Calculated properties

Compound & Case & Theory & Remark & Shift in Zr 3d core-electron binding energy (CEBE) on going from ZrF₄ gas (vacuum-level zero) to the solid (Fermi-level zero) [eV] \\
\hline
m-phase ZrO₂(010) film between TiN(001) contacts with 5.5 added oxygen atoms per square nanometer & Zr atom (bonded to 6 O at 2.07 to 2.33 Å and 1 N at 2.35 Å; bonded to the added N; 3.0 Å into the monoclinic ZrO2(010) from the electrode's outer plane) at N on O's site (0.7 Å outside the electrode's outer plane) in a stack & LAK ΔSCF on r²SCAN geometries & atoms' shifts narrowly missed their lab check; one small model of the interface; includes a wider rearrangement of the stack; atoms move off their sites; a final state screened by an electron from the metal, up to 1 eV under the poorly screened one; the oxide's binding energies are probably too high & -9.09 \\
orthorhombic Hf0.5Zr0.5O2 between TiN(111) electrodes & Zr atom (bonded to 6 O at 2.07 to 2.31 Å and 1 F at 2.16 Å; bonded to the added F; 2.8 Å into the orthorhombic Hf0.5Zr0.5O2 from the electrode's outer plane that the polarization points towards) at interstitial F (1.1 Å outside the electrode's outer plane that the polarization points towards) in a stack & PBEsol ΔSCF on r²SCAN geometries & atoms' shifts narrowly missed their lab check; one small model of the interface; the stack's own moments are left out; a final state screened by an electron from the metal, up to 1 eV under the poorly screened one; the oxide's binding energies are probably too high & -9.10 \\